Simulation summary

the reaction Al(N(CH3)2)3I* → Al(N(CH3)2)3* + I* on Al/Cu-terminated η2-CuAl(001) (axes b < c < a) by rev-vdW-DF2 -> r(Al···I) of the scissile bond in the transition structure 2.82 Å, ν‡ (magnitude of the imaginary frequency, fixed slab) 21 cm^-1, net charge on the adsorbate at the saddle point (Bader partitioning) -1.02 e, ZPE correction to Ea,fwd -0.08 eV
reaction AlI3* → AlI2* + I* on Al/Ni-terminated NiAl(110) precovered with 3.7 (Cp) per nm², in-plane cell area 1.64 nm² by rev-vdW-DF2 (remark: the barrier may be too high, as the path starts above the reactants' lowest state; the saddle has no imaginary mode on a rigid slab) -> r(Al···I) of the scissile bond in the transition structure 4.50 Å, net charge on the adsorbate at the saddle point (Bader partitioning) 0.06 e, ZPE correction to Ea,fwd -0.01 eV